DFT results

According to PBE+U, orthorhombic Rb₂Li₃FeO₄ [Ibam, No. 72] has a total magnetic moment per atom of 0.50 μ_B/atom.